A defect pair of a vacancy on the O sublattice and a Zr dopant on a Hf site in monoclinic HfO2 (P21/c, No. 14) (4-fold Hf-coordinated O site, mean distance 2.20 Å, total magnetic moment 1 μB for q = +1 and 0 μB for q = 0, metastable configuration for q = +1) was studied in DFT (r2SCAN) (remark: the host also self-traps holes; such values missed their lab check), where its PL FWHM (0 K, hole capture, initial charge 0) equals 0.47 eV.